Relaxed structures from a DFT study of an adatom of Al on the Se face on free-standing monolayer WSSe (Janus 2H)

They can include metastable forms and reference structures, such as a clean host or a free molecule. Learned potentials proposed many of the starting structures, and made any amorphous part.

A slab (AlS36Se36W36, charge -1, net moment 2 μB), relaxed in HSE06:
109
Lattice="19.3317 0 0 -9.6658 16.7417 0 0 0 19" pbc="T T F"
Al 8.024 15.824 6.623
Se -0.001 1.848 9.131
Se 16.112 1.848 9.131
Se 3.22 1.859 9.144
Se 6.443 1.861 9.143
Se 9.667 1.861 9.143
Se 12.891 1.859 9.144
Se -1.611 4.64 9.144
Se 1.61 4.646 9.142
Se 4.833 4.649 9.143
Se 11.277 4.649 9.143
Se 14.5 4.646 9.142
Se 8.055 4.65 9.143
Se -3.222 7.439 9.138
Se 0.001 7.439 9.138
Se 3.224 7.44 9.141
Se 6.445 7.442 9.143
Se 9.665 7.442 9.143
Se 12.887 7.44 9.141
Se -4.834 10.232 9.138
Se -1.611 10.231 9.137
Se 1.613 10.232 9.138
Se 4.837 10.234 9.142
Se 8.055 10.234 9.144
Se 11.274 10.234 9.142
Se -6.452 13.027 9.144
Se -3.223 13.022 9.138
Se 0.002 13.022 9.138
Se 3.231 13.027 9.144
Se 6.454 13.029 9.131
Se 9.656 13.029 9.132
Se -8.066 15.817 9.132
Se -4.837 15.813 9.142
Se -1.611 15.813 9.141
Se 1.616 15.813 9.142
Se 4.845 15.817 9.131
Se 8.055 15.812 9.113
W 6.444 0 10.835
W 9.667 0 10.835
W 1.605 2.788 10.838
W 4.834 2.791 10.837
W 8.055 2.789 10.836
W 11.277 2.791 10.837
W 14.506 2.788 10.838
W 17.721 2.776 10.837
W -3.222 5.582 10.833
W 0.001 5.582 10.833
W 3.222 5.58 10.834
W 6.443 5.581 10.836
W 9.667 5.581 10.836
W 12.888 5.58 10.835
W -4.831 8.372 10.831
W -1.611 8.37 10.83
W 1.61 8.372 10.831
W 4.834 8.371 10.834
W 8.055 8.37 10.837
W 11.277 8.371 10.835
W -6.443 11.16 10.833
W -3.222 11.161 10.83
W 0.001 11.161 10.83
W 3.222 11.161 10.833
W 6.443 11.168 10.838
W 9.668 11.168 10.838
W -1.61 13.95 10.831
W -4.832 13.951 10.833
W 1.61 13.951 10.833
W 4.846 13.959 10.837
W 11.265 13.959 10.838
W -6.448 16.737 10.838
W 3.227 16.737 10.838
W 0.033 0.019 10.854
W 16.078 0.019 10.854
W 8.055 13.914 10.854
S 8.055 15.812 12.348
S 0.001 1.871 12.377
S 3.22 1.859 12.361
S 6.444 1.859 12.362
S 9.666 1.859 12.362
S 12.891 1.859 12.361
S 16.11 1.871 12.376
S -1.61 4.648 12.356
S 1.61 4.652 12.36
S 4.832 4.651 12.362
S 8.055 4.65 12.361
S 11.278 4.651 12.362
S 14.501 4.652 12.36
S -3.22 7.442 12.358
S -0.001 7.442 12.358
S 3.221 7.442 12.358
S 6.443 7.441 12.362
S 9.667 7.441 12.362
S 12.89 7.442 12.358
S -4.831 10.232 12.358
S -1.61 10.231 12.355
S 1.61 10.232 12.358
S 4.832 10.232 12.36
S 8.055 10.234 12.361
S 11.279 10.232 12.36
S -6.446 13.023 12.356
S -3.221 13.02 12.358
S 0 13.02 12.358
S 3.225 13.023 12.356
S 6.435 13.016 12.377
S 9.675 13.016 12.377
S -8.045 15.807 12.377
S -4.832 15.81 12.36
S -1.611 15.81 12.358
S 1.611 15.81 12.36
S 4.824 15.807 12.376

A slab (AlS36Se36W36, charge -1), relaxed in HSE06:
109
Lattice="19.3317 0 0 -9.6658 16.7417 0 0 0 19" pbc="T T F"
Al 16.836 0.403 6.781
Se -0.007 1.84 8.826
Se 3.222 1.846 8.923
Se 6.448 1.849 8.924
Se 9.674 1.849 8.918
Se 12.899 1.85 8.906
Se 16.123 1.86 8.863
Se -1.595 4.611 8.939
Se 1.614 4.633 8.923
Se 4.838 4.636 8.921
Se 8.059 4.638 8.919
Se 11.281 4.641 8.916
Se 14.498 4.649 8.907
Se -3.21 7.423 8.921
Se 0.007 7.422 8.922
Se 3.228 7.424 8.924
Se 6.45 7.425 8.919
Se 9.672 7.428 8.918
Se 12.894 7.431 8.917
Se -4.824 10.219 8.917
Se -1.602 10.218 8.921
Se 1.619 10.217 8.921
Se 4.841 10.218 8.917
Se 8.064 10.214 8.916
Se 11.287 10.216 8.917
Se -6.438 13.015 8.921
Se -3.214 13.01 8.921
Se 0.008 13.009 8.917
Se 3.229 13.008 8.91
Se 6.455 13.011 8.906
Se 9.679 12.996 8.907
Se -8.067 15.821 8.939
Se -4.831 15.802 8.922
Se -1.605 15.8 8.921
Se 1.617 15.799 8.91
Se 4.836 15.796 8.874
Se 8.077 15.798 8.862
W 0.002 0.097 10.623
W -1.512 2.718 10.623
W 1.588 2.76 10.613
W 4.839 2.782 10.617
W 8.064 2.778 10.613
W 11.287 2.776 10.608
W 14.495 2.797 10.604
W 0.011 5.568 10.618
W 3.232 5.565 10.617
W 6.45 5.567 10.614
W 9.671 5.569 10.612
W 12.893 5.57 10.609
W 16.097 5.561 10.613
W -4.823 8.36 10.611
W -1.6 8.358 10.615
W 1.617 8.356 10.615
W 4.841 8.359 10.613
W 8.062 8.356 10.612
W 11.284 8.358 10.611
W -3.215 11.149 10.613
W 3.233 11.15 10.61
W 9.674 11.146 10.609
W -6.433 11.15 10.611
W 0.009 11.152 10.613
W 6.452 11.152 10.608
W -4.824 13.943 10.615
W -1.6 13.938 10.613
W 1.621 13.94 10.607
W 8.074 13.92 10.604
W 11.268 13.925 10.612
W 4.843 13.953 10.598
W -6.435 16.732 10.618
W -3.217 16.729 10.615
W 0.01 16.731 10.61
W 3.243 16.724 10.599
W 6.43 16.716 10.57
S 6.451 1.849 12.14
S 9.677 1.847 12.136
S 12.907 1.845 12.129
S 16.128 1.842 12.099
S 3.223 1.85 12.138
S -1.604 4.618 12.127
S 1.618 4.63 12.138
S 4.841 4.638 12.143
S 8.062 4.637 12.139
S 11.284 4.637 12.136
S 14.497 4.636 12.138
S -3.215 7.424 12.137
S 0.006 7.427 12.144
S 3.231 7.428 12.14
S 6.451 7.428 12.139
S 9.673 7.428 12.139
S 12.896 7.429 12.136
S -4.825 10.219 12.139
S -1.602 10.22 12.139
S 1.621 10.221 12.137
S 4.842 10.222 12.136
S 8.061 10.219 12.135
S 11.286 10.219 12.136
S -6.44 13.011 12.137
S -3.213 13.009 12.139
S 0.013 13.012 12.138
S 3.238 13.015 12.13
S 6.455 13.02 12.129
S 9.667 13.001 12.138
S -8.066 15.808 12.126
S -4.828 15.799 12.144
S -1.6 15.8 12.137
S 1.628 15.803 12.13
S 4.852 15.806 12.134
S 8.064 15.811 12.099
S 0.032 1.862 12.219

A slab (AlS36Se36W36, charge -2, net moment 1 μB), relaxed in r2SCAN+rVV10:
109
Lattice="19.4011 0 0 -9.7005 16.8018 0 0 0 19" pbc="T T F"
Al 9.712 15.923 6.775
Se 9.699 13.083 8.815
Se -0.001 1.868 8.878
Se 3.232 1.865 8.902
Se 6.469 1.865 8.919
Se 9.699 1.868 8.914
Se 12.93 1.865 8.918
Se 16.166 1.865 8.9
Se -1.617 4.664 8.917
Se 1.614 4.664 8.917
Se 4.85 4.667 8.922
Se 8.086 4.666 8.92
Se 11.313 4.666 8.919
Se 14.549 4.667 8.921
Se -3.237 7.466 8.922
Se -0.001 7.47 8.911
Se 3.235 7.466 8.922
Se 6.468 7.469 8.922
Se 9.699 7.466 8.921
Se 12.93 7.469 8.922
Se -4.857 10.271 8.923
Se -1.617 10.265 8.917
Se 1.614 10.265 8.917
Se 4.854 10.271 8.924
Se 8.088 10.27 8.922
Se 11.31 10.27 8.922
Se -6.491 13.069 8.928
Se -3.243 13.068 8.918
Se -0.001 13.066 8.916
Se 3.241 13.068 8.918
Se 6.489 13.069 8.928
Se -8.094 15.85 8.856
Se -4.849 15.872 8.912
Se -1.617 15.866 8.919
Se 1.614 15.866 8.919
Se 4.847 15.873 8.912
Se 8.092 15.85 8.853
W -0.004 0.03 10.587
W 3.248 0.012 10.614
W 6.465 -0.001 10.614
W 9.699 0.009 10.616
W 12.933 -0.001 10.614
W 16.152 0.014 10.613
W 1.604 2.779 10.607
W 4.843 2.796 10.615
W 8.088 2.796 10.617
W 11.31 2.797 10.616
W 14.556 2.796 10.614
W 17.793 2.777 10.607
W -0.001 5.612 10.614
W 3.232 5.599 10.617
W 6.468 5.603 10.619
W 9.699 5.602 10.62
W 12.931 5.602 10.619
W 16.166 5.599 10.616
W -1.612 8.397 10.615
W 1.61 8.397 10.615
W 4.852 8.401 10.62
W 8.087 8.39 10.622
W 11.312 8.39 10.622
W 14.547 8.401 10.62
W -3.233 11.203 10.617
W -0.001 11.202 10.616
W 3.231 11.203 10.617
W 6.472 11.2 10.62
W 12.927 11.2 10.62
W 9.699 11.252 10.618
W 8.175 13.944 10.617
W 11.223 13.943 10.617
W -4.852 14.015 10.615
W -1.619 13.992 10.614
W 1.616 13.992 10.615
W 4.851 14.015 10.616
S 3.225 1.862 12.144
S 6.465 1.865 12.143
S 12.935 1.865 12.142
S 16.173 1.863 12.145
S -1.615 4.656 12.134
S 1.612 4.656 12.135
S 4.847 4.664 12.144
S 8.083 4.664 12.147
S 11.316 4.664 12.147
S 14.551 4.664 12.144
S -3.233 7.465 12.144
S 3.23 7.465 12.145
S -4.853 10.272 12.147
S -1.617 10.266 12.145
S 1.614 10.266 12.145
S 4.85 10.272 12.147
S 8.092 10.27 12.141
S 11.307 10.27 12.141
S -6.485 13.076 12.134
S -3.242 13.07 12.145
S -0.001 13.066 12.146
S 3.239 13.07 12.144
S 6.483 13.076 12.134
S -8.094 15.854 12.105
S -4.853 15.876 12.144
S -1.618 15.864 12.141
S 1.615 15.865 12.141
S 4.851 15.876 12.143
S 8.09 15.854 12.106
S -0.002 1.856 12.15
S 9.699 1.866 12.151
S -0.001 7.468 12.15
S 6.466 7.466 12.151
S 9.699 7.464 12.153
S 12.933 7.466 12.15
S 9.7 13.048 12.225

A slab (AlS36Se36W36, charge -2, net moment 1 μB), relaxed in r2SCAN+rVV10:
109
Lattice="19.4011 0 0 -9.7005 16.8018 0 0 0 19" pbc="T T F"
Al 18.645 0.44 6.774
Se 16.189 1.866 8.818
Se -0.012 1.875 8.857
Se 3.239 1.875 8.904
Se 6.474 1.875 8.924
Se 9.71 1.875 8.923
Se 12.947 1.877 8.924
Se -1.618 4.654 8.931
Se 1.629 4.675 8.915
Se 4.859 4.677 8.921
Se 8.092 4.678 8.922
Se 11.324 4.675 8.923
Se 14.558 4.669 8.924
Se -3.225 7.469 8.926
Se 0.003 7.468 8.92
Se 3.24 7.477 8.922
Se 6.476 7.474 8.915
Se 9.706 7.472 8.922
Se 12.942 7.472 8.923
Se -4.845 10.274 8.924
Se -1.611 10.278 8.92
Se 1.622 10.276 8.918
Se 4.856 10.275 8.922
Se 8.089 10.273 8.921
Se 11.324 10.275 8.924
Se -6.462 13.078 8.92
Se -3.224 13.074 8.913
Se 0.005 13.076 8.92
Se 3.245 13.082 8.92
Se 6.477 13.071 8.915
Se 9.706 13.077 8.903
Se -8.076 15.875 8.881
Se -4.847 15.876 8.919
Se -1.609 15.878 8.924
Se 1.63 15.878 8.926
Se 4.871 15.894 8.931
Se 8.08 15.892 8.857
W 3.217 0.01 10.61
W 6.473 0.008 10.619
W 9.709 0.01 10.622
W 12.944 0.013 10.622
W 16.171 0.117 10.619
W 1.643 2.815 10.616
W 4.85 2.804 10.617
W 8.094 2.808 10.621
W 11.318 2.816 10.623
W 14.602 2.783 10.619
W 17.696 2.755 10.619
W -3.229 5.603 10.622
W 0.02 5.601 10.618
W 3.241 5.608 10.617
W 6.475 5.615 10.619
W 9.71 5.607 10.622
W 12.931 5.61 10.623
W -4.845 8.406 10.622
W -1.606 8.408 10.62
W 1.615 8.412 10.617
W 4.866 8.404 10.619
W 8.085 8.404 10.619
W 11.326 8.405 10.621
W -6.461 11.209 10.619
W -3.227 11.216 10.618
W 0.009 11.208 10.618
W 3.233 11.214 10.617
W 6.474 11.209 10.617
W 9.707 11.217 10.617
W -8.092 14.028 10.61
W -4.832 14.003 10.616
W -1.616 14.005 10.618
W 1.625 14.006 10.62
W 4.87 14.002 10.618
W 8.096 13.988 10.617
W -9.668 16.795 10.589
S -0.009 1.874 12.109
S 3.234 1.87 12.148
S 6.472 1.874 12.146
S 12.949 1.881 12.143
S -1.611 4.656 12.136
S 1.63 4.669 12.146
S 4.857 4.674 12.145
S 8.089 4.676 12.149
S 14.556 4.665 12.143
S -3.223 7.472 12.149
S 0.006 7.469 12.148
S 3.238 7.477 12.143
S 9.706 7.476 12.149
S -4.843 10.277 12.147
S -1.611 10.277 12.147
S 1.623 10.276 12.148
S 4.854 10.276 12.143
S 8.091 10.276 12.145
S 11.323 10.278 12.146
S -6.468 13.084 12.137
S 0.005 13.076 12.147
S 3.246 13.08 12.147
S 6.482 13.073 12.146
S 9.708 13.083 12.148
S -4.854 15.878 12.137
S -1.611 15.875 12.147
S 1.628 15.875 12.149
S 4.873 15.886 12.136
S 8.083 15.89 12.109
S 9.707 1.875 12.153
S 16.157 1.885 12.226
S 11.322 4.676 12.154
S 6.474 7.475 12.154
S 12.941 7.475 12.153
S -3.226 13.075 12.153
S -8.086 15.881 12.153

A slab (AlS36Se36W36, charge -2, net moment 1 μB), relaxed in r2SCAN+rVV10:
109
Lattice="19.4011 0 0 -9.7005 16.8018 0 0 0 19" pbc="T T F"
Al 10.546 14.459 6.772
Se 8.102 15.867 8.815
Se -0.006 1.851 8.931
Se 3.243 1.873 8.914
Se 6.472 1.875 8.92
Se 9.706 1.875 8.92
Se 12.938 1.873 8.922
Se 16.172 1.866 8.924
Se -1.612 4.666 8.925
Se 1.617 4.666 8.92
Se 4.854 4.674 8.92
Se 8.089 4.672 8.914
Se 11.32 4.67 8.92
Se 14.556 4.67 8.922
Se -3.231 7.471 8.923
Se 0.003 7.475 8.919
Se 3.236 7.474 8.917
Se 6.469 7.472 8.919
Se 9.703 7.471 8.918
Se 12.938 7.472 8.921
Se -4.848 10.276 8.917
Se -1.61 10.272 8.912
Se 1.619 10.273 8.918
Se 4.858 10.281 8.918
Se 8.09 10.269 8.912
Se 11.32 10.274 8.9
Se -6.461 13.073 8.88
Se -3.232 13.074 8.918
Se 0.005 13.076 8.923
Se 3.244 13.077 8.925
Se 6.485 13.093 8.93
Se 9.694 13.091 8.855
Se -8.1 15.875 8.857
Se -4.848 15.875 8.902
Se -1.612 15.875 8.922
Se 1.624 15.875 8.922
Se 4.86 15.878 8.923
W 3.258 0.012 10.615
W 6.464 0.002 10.616
W 9.708 0.006 10.62
W 12.932 0.014 10.623
W -1.616 2.801 10.622
W 1.633 2.798 10.618
W 4.854 2.806 10.616
W 8.089 2.813 10.617
W 11.323 2.805 10.621
W 14.544 2.808 10.623
W -3.231 5.603 10.621
W 0.007 5.607 10.619
W 3.229 5.61 10.616
W 6.479 5.602 10.617
W 9.699 5.602 10.617
W 12.939 5.603 10.619
W -4.847 8.407 10.617
W -1.612 8.414 10.616
W 1.622 8.406 10.617
W 4.847 8.412 10.615
W 8.088 8.407 10.614
W 11.321 8.414 10.614
W -6.476 11.225 10.607
W -3.219 11.201 10.615
W -0.002 11.203 10.616
W 3.239 11.204 10.618
W 6.484 11.2 10.616
W 9.709 11.186 10.613
W -8.054 13.992 10.588
W -4.869 14.01 10.608
W -1.613 14.008 10.618
W 1.623 14.01 10.621
W 4.857 14.013 10.621
W 8.085 14.119 10.619
W 6.516 16.782 10.619
W 9.606 16.755 10.619
S 0.003 1.853 12.136
S 3.244 1.867 12.145
S 6.47 1.872 12.144
S 9.702 1.874 12.148
S 16.169 1.862 12.143
S -1.61 4.67 12.149
S 1.619 4.666 12.146
S 4.852 4.675 12.142
S 11.319 4.674 12.147
S -3.23 7.476 12.145
S 0.003 7.475 12.146
S 3.237 7.474 12.147
S 6.468 7.475 12.141
S 9.705 7.475 12.142
S 12.937 7.476 12.144
S -4.854 10.282 12.135
S 1.619 10.273 12.146
S 4.86 10.278 12.145
S 8.096 10.271 12.144
S 11.321 10.281 12.145
S -3.241 13.076 12.136
S 0.002 13.073 12.146
S 3.242 13.073 12.148
S 6.488 13.084 12.135
S 9.697 13.087 12.107
S -8.096 15.873 12.107
S -4.853 15.87 12.147
S -1.615 15.874 12.145
S 4.862 15.881 12.142
S 12.935 1.874 12.154
S 8.088 4.673 12.152
S 14.554 4.674 12.152
S -1.612 10.273 12.151
S -6.472 13.078 12.15
S 1.62 15.874 12.152
S 8.07 15.884 12.228

A slab (AlS36Se36W36, charge -2, net moment 3 μB), relaxed in r2SCAN+rVV10:
109
Lattice="19.4011 0 0 -9.7005 16.8018 0 0 0 19" pbc="T T F"
Al 9.7 15.952 6.77
Se 9.701 13.061 8.941
Se -8.098 15.853 8.944
Se 8.098 15.853 8.945
Se 0 1.867 8.958
Se 3.237 1.87 8.967
Se 6.468 1.866 8.987
Se 9.701 1.867 8.983
Se 12.934 1.866 8.987
Se 16.165 1.87 8.967
Se -1.615 4.662 8.989
Se 1.615 4.662 8.988
Se 4.851 4.665 8.989
Se 8.085 4.664 8.991
Se 11.317 4.664 8.991
Se 14.551 4.665 8.989
Se -3.234 7.465 8.987
Se 0 7.469 8.978
Se 3.235 7.465 8.987
Se 6.468 7.464 8.985
Se 9.701 7.463 8.99
Se 12.934 7.464 8.985
Se -4.851 10.264 8.988
Se -1.616 10.265 8.986
Se 1.617 10.265 8.986
Se 4.852 10.264 8.988
Se 8.087 10.26 8.987
Se 11.315 10.26 8.987
Se -6.471 13.063 8.981
Se -3.236 13.068 8.98
Se 0 13.067 8.985
Se 3.237 13.068 8.98
Se 6.472 13.063 8.981
Se -4.853 15.869 8.984
Se -1.617 15.867 8.988
Se 1.617 15.867 8.988
Se 4.853 15.869 8.984
W 0 0.027 10.67
W 3.242 0.024 10.683
W 6.466 0 10.681
W 9.701 0.007 10.682
W 12.936 0 10.682
W 16.16 0.024 10.683
W 1.617 2.78 10.678
W 4.844 2.794 10.681
W 8.087 2.792 10.684
W 11.315 2.792 10.684
W 14.558 2.794 10.681
W 17.785 2.78 10.678
W -3.233 5.601 10.683
W 0 5.612 10.68
W 3.234 5.601 10.683
W 6.467 5.605 10.686
W 9.701 5.6 10.686
W 12.935 5.605 10.686
W -1.612 8.394 10.681
W 1.613 8.394 10.681
W 4.854 8.393 10.682
W 8.081 8.39 10.686
W 11.321 8.39 10.686
W 14.548 8.393 10.682
W -6.469 11.202 10.681
W -3.232 11.207 10.681
W 0 11.201 10.68
W 3.233 11.207 10.681
W 6.47 11.202 10.681
W 9.701 11.215 10.682
W -4.853 13.998 10.676
W -1.621 13.994 10.68
W 1.622 13.994 10.68
W 4.854 13.998 10.676
W 8.116 13.961 10.676
W 11.286 13.962 10.676
S 0.001 1.865 12.216
S 3.232 1.868 12.215
S 6.464 1.865 12.209
S 9.701 1.863 12.215
S 12.938 1.865 12.209
S 16.17 1.868 12.215
S -1.612 4.658 12.201
S 1.613 4.658 12.201
S 4.849 4.663 12.208
S 8.083 4.663 12.211
S 11.318 4.663 12.211
S 14.553 4.663 12.208
S -3.232 7.466 12.209
S 0 7.468 12.214
S 3.233 7.466 12.209
S 6.465 7.466 12.216
S 9.701 7.464 12.213
S 12.937 7.466 12.216
S -4.85 10.267 12.205
S -1.616 10.266 12.206
S 1.617 10.266 12.206
S 4.85 10.266 12.205
S 8.087 10.265 12.206
S 11.315 10.265 12.206
S -6.472 13.068 12.204
S -3.239 13.069 12.208
S 0 13.066 12.207
S 3.24 13.069 12.208
S 6.473 13.068 12.204
S 9.701 13.057 12.23
S -8.087 15.858 12.181
S -4.855 15.868 12.204
S -1.616 15.865 12.205
S 1.617 15.865 12.206
S 4.856 15.868 12.204
S 8.088 15.858 12.182

A slab (AlS36Se36W36, charge +1), relaxed in HSE06:
109
Lattice="19.3317 0 0 -9.6658 16.7417 0 0 0 19" pbc="T T F"
Al 19.324 0.005 6.873
Se -0.006 1.915 8.862
Se 3.242 1.879 8.872
Se 6.451 1.867 8.896
Se 9.66 1.865 8.903
Se 12.87 1.867 8.897
Se 16.079 1.878 8.872
Se -1.626 4.671 8.889
Se 1.615 4.671 8.889
Se 4.837 4.663 8.897
Se 8.053 4.656 8.904
Se 11.268 4.656 8.904
Se 14.484 4.663 8.897
Se -3.229 7.45 8.901
Se -0.005 7.449 8.901
Se 3.219 7.45 8.901
Se 6.439 7.444 8.903
Se 9.66 7.44 8.904
Se 12.881 7.443 8.903
Se -4.834 10.23 8.901
Se -1.615 10.235 8.905
Se 1.605 10.235 8.905
Se 4.824 10.23 8.901
Se 8.046 10.221 8.897
Se 11.275 10.221 8.896
Se -6.439 13.007 8.888
Se -3.223 13.022 8.9
Se -0.005 13.023 8.905
Se 3.212 13.022 8.901
Se 6.428 13.007 8.889
Se 9.66 12.995 8.872
Se -8.016 15.789 8.861
Se -4.818 15.815 8.888
Se -1.61 15.814 8.901
Se 1.6 15.814 8.901
Se 4.808 15.815 8.889
Se 8.005 15.789 8.862
W 19.327 0.003 10.527
W 3.226 0.019 10.568
W 6.442 0.006 10.591
W 9.66 0.005 10.598
W 12.878 0.006 10.591
W 16.095 0.019 10.569
W 1.625 2.794 10.569
W 4.834 2.797 10.585
W 8.052 2.796 10.598
W 11.269 2.796 10.598
W 14.487 2.797 10.585
W 17.697 2.794 10.569
W -0.005 5.579 10.585
W 3.221 5.586 10.591
W 6.442 5.585 10.598
W 9.66 5.584 10.6
W 12.879 5.585 10.598
W 16.1 5.586 10.591
W -1.617 8.373 10.597
W 1.607 8.373 10.597
W 4.829 8.373 10.598
W 8.05 8.371 10.598
W 11.271 8.371 10.598
W 14.492 8.373 10.598
W -3.229 11.164 10.597
W -0.005 11.164 10.6
W 3.218 11.164 10.597
W 6.439 11.16 10.591
W 9.661 11.157 10.585
W 12.882 11.16 10.591
W 8.059 13.938 10.569
W 11.263 13.938 10.568
W -4.843 13.957 10.585
W -1.617 13.956 10.597
W 1.606 13.956 10.597
W 4.832 13.957 10.585
S -0.005 1.848 12.069
S 3.217 1.863 12.105
S 6.437 1.865 12.119
S 9.66 1.864 12.126
S 12.884 1.865 12.119
S 16.105 1.863 12.105
S -1.619 4.642 12.108
S 1.608 4.642 12.108
S 4.828 4.652 12.119
S 8.05 4.654 12.127
S 11.271 4.654 12.127
S 14.492 4.652 12.119
S -3.228 7.441 12.123
S -0.005 7.435 12.119
S 3.217 7.441 12.123
S 6.439 7.444 12.126
S 9.661 7.444 12.127
S 12.882 7.444 12.126
S -4.841 10.235 12.123
S -1.618 10.234 12.125
S 1.607 10.234 12.125
S 4.83 10.235 12.123
S 8.052 10.235 12.119
S 11.269 10.235 12.119
S -6.461 13.028 12.108
S -3.235 13.029 12.119
S -0.005 13.026 12.125
S 3.224 13.029 12.119
S 6.45 13.028 12.108
S 9.661 13.025 12.105
S -8.073 15.823 12.068
S -4.847 15.823 12.108
S -1.619 15.817 12.123
S 1.608 15.817 12.123
S 4.836 15.823 12.108
S 8.063 15.823 12.069

A slab (AlS36Se36W36, net moment 1 μB), relaxed in HSE06:
109
Lattice="19.3317 0 0 -9.6658 16.7417 0 0 0 19" pbc="T T F"
Al 9.666 16.028 6.779
Se 0 1.872 8.952
Se 3.228 1.865 8.974
Se 6.449 1.861 8.986
Se 9.666 1.86 8.989
Se 12.883 1.861 8.985
Se 16.104 1.865 8.974
Se -1.613 4.655 8.979
Se 1.613 4.655 8.979
Se 4.836 4.653 8.985
Se 8.057 4.651 8.99
Se 11.275 4.651 8.99
Se 14.496 4.653 8.985
Se -3.223 7.441 8.988
Se 0 7.442 8.986
Se 3.223 7.441 8.988
Se 6.446 7.44 8.991
Se 9.666 7.439 8.992
Se 12.886 7.44 8.991
Se -4.833 10.229 8.989
Se -1.611 10.23 8.989
Se 1.611 10.23 8.989
Se 4.833 10.229 8.989
Se 8.056 10.226 8.99
Se 11.276 10.226 8.99
Se -6.447 13.014 8.987
Se -3.223 13.019 8.989
Se 0 13.02 8.988
Se 3.223 13.019 8.989
Se 6.448 13.014 8.987
Se 9.666 13.016 8.955
Se -8.04 15.797 8.96
Se -4.821 15.811 8.979
Se -1.607 15.81 8.987
Se 1.607 15.81 8.987
Se 4.821 15.811 8.978
Se 8.04 15.797 8.959
W 0 0.017 10.647
W 3.235 0.006 10.67
W 6.446 0 10.679
W 9.666 0 10.682
W 12.886 0 10.678
W 16.097 0.006 10.67
W -1.607 2.786 10.667
W 1.607 2.786 10.667
W 4.834 2.791 10.677
W 8.056 2.79 10.682
W 11.276 2.79 10.682
W 14.498 2.791 10.676
W 0 5.578 10.675
W 3.223 5.578 10.678
W 6.444 5.579 10.683
W 9.666 5.579 10.685
W 12.888 5.579 10.683
W 16.109 5.578 10.678
W -4.833 8.37 10.684
W -1.61 8.369 10.682
W 1.611 8.369 10.681
W 4.833 8.37 10.684
W 8.056 8.368 10.686
W 11.276 8.368 10.686
W -3.223 11.159 10.683
W 0 11.16 10.683
W 3.223 11.159 10.683
W 6.444 11.158 10.682
W 9.666 11.164 10.682
W 12.888 11.158 10.683
W 8.08 13.928 10.676
W 11.252 13.928 10.676
W -4.835 13.958 10.677
W -1.61 13.95 10.682
W 1.611 13.95 10.682
W 4.836 13.958 10.677
S 0 1.852 12.195
S 3.218 1.858 12.198
S 6.442 1.86 12.206
S 9.666 1.86 12.209
S 12.89 1.86 12.205
S 16.114 1.857 12.197
S -1.61 4.643 12.199
S 1.611 4.643 12.199
S 4.831 4.648 12.206
S 8.054 4.649 12.21
S 11.278 4.649 12.21
S 14.501 4.648 12.206
S -3.221 7.437 12.207
S 0 7.435 12.206
S 3.221 7.437 12.207
S 6.443 7.439 12.211
S 9.666 7.439 12.213
S 12.889 7.439 12.211
S -4.833 10.23 12.21
S -1.611 10.229 12.209
S 1.611 10.229 12.209
S 4.833 10.23 12.21
S 8.056 10.231 12.209
S 11.276 10.231 12.209
S -6.45 13.023 12.202
S -3.226 13.023 12.205
S 0 13.021 12.209
S 3.227 13.023 12.205
S 6.45 13.023 12.201
S 9.666 13.015 12.221
S -8.061 15.813 12.175
S -4.835 15.817 12.203
S -1.611 15.811 12.208
S 1.612 15.811 12.208
S 4.835 15.816 12.202
S 8.061 15.812 12.175

A slab (AlS36Se36W36, net moment 1 μB), relaxed in HSE06:
109
Lattice="19.3317 0 0 -9.6658 16.7417 0 0 0 19" pbc="T T F"
Al 8.056 13.249 6.779
Se 0.001 1.871 8.982
Se 3.224 1.869 8.987
Se 6.445 1.868 8.99
Se 9.664 1.868 8.99
Se 12.885 1.869 8.987
Se 16.108 1.871 8.982
Se -1.611 4.658 8.987
Se 1.611 4.658 8.989
Se 4.834 4.657 8.99
Se 8.055 4.656 8.991
Se 11.275 4.657 8.99
Se 14.498 4.658 8.989
Se -3.222 7.447 8.989
Se 0 7.447 8.989
Se 3.222 7.446 8.988
Se 6.444 7.443 8.988
Se 9.665 7.443 8.988
Se 12.887 7.446 8.988
Se -4.834 10.237 8.988
Se -1.611 10.237 8.988
Se 1.612 10.237 8.988
Se 4.837 10.233 8.987
Se 8.054 10.232 8.956
Se 11.272 10.232 8.987
Se -6.433 13.029 8.98
Se -3.219 13.028 8.987
Se -0.004 13.028 8.987
Se 3.21 13.029 8.98
Se 6.43 13.017 8.962
Se 9.68 13.017 8.962
Se -8.049 15.824 8.977
Se -4.829 15.82 8.987
Se -1.611 15.819 8.989
Se 1.606 15.82 8.987
Se 4.827 15.824 8.977
Se 8.055 15.831 8.956
W 3.223 0.008 10.679
W 6.445 0.007 10.683
W 9.665 0.007 10.683
W 12.887 0.008 10.679
W 16.114 0.003 10.671
W 19.327 0.003 10.671
W -1.611 2.795 10.678
W 1.612 2.796 10.68
W 4.833 2.796 10.683
W 8.055 2.797 10.685
W 11.276 2.796 10.683
W 14.497 2.796 10.68
W -3.222 5.586 10.682
W -0.001 5.586 10.682
W 3.222 5.587 10.683
W 6.444 5.585 10.685
W 9.665 5.585 10.685
W 12.887 5.587 10.683
W -4.834 8.376 10.682
W -1.611 8.378 10.682
W 1.612 8.376 10.682
W 4.833 8.375 10.681
W 8.055 8.381 10.681
W 11.276 8.375 10.681
W 6.469 11.145 10.677
W 9.64 11.145 10.677
W -6.447 11.175 10.677
W -3.222 11.168 10.681
W -0.001 11.168 10.681
W 3.225 11.175 10.677
W -8.043 13.965 10.672
W -4.831 13.959 10.68
W -1.611 13.959 10.683
W 1.608 13.959 10.68
W 4.82 13.965 10.672
W 8.054 13.978 10.65
S 0 1.861 12.202
S 3.221 1.866 12.208
S 6.443 1.866 12.21
S 9.666 1.866 12.21
S 12.888 1.866 12.208
S 16.109 1.861 12.202
S -1.611 4.654 12.207
S 1.61 4.655 12.208
S 4.832 4.656 12.21
S 8.055 4.656 12.212
S 11.277 4.656 12.21
S 14.499 4.655 12.208
S -3.222 7.447 12.208
S 0 7.447 12.208
S 3.222 7.448 12.209
S 6.444 7.448 12.208
S 9.665 7.448 12.208
S 12.887 7.448 12.209
S -4.838 10.24 12.205
S -1.611 10.238 12.208
S 1.615 10.24 12.205
S 4.839 10.24 12.201
S 8.055 10.23 12.221
S 11.27 10.24 12.201
S -6.445 13.033 12.204
S -3.223 13.028 12.208
S 0 13.028 12.208
S 3.223 13.033 12.204
S 6.45 13.029 12.178
S 9.659 13.029 12.177
S -8.059 15.816 12.201
S -4.834 15.818 12.207
S -1.611 15.818 12.21
S 1.612 15.818 12.207
S 4.836 15.816 12.2
S 8.055 15.812 12.2
